Computed values

At the HSE06 level, triclinic ordered HfSnSe<sub>0.5</sub>S<sub>3.5</sub> (space group P1, no. 1) (remark: doubtful: it includes the strain energy of another functional's geometry) shows an energy relative to the composition-weighted average of HfSnS<sub>4</sub> and HfSnSe<sub>4</sub> in their Pc forms of 12.94 meV atom⁻¹.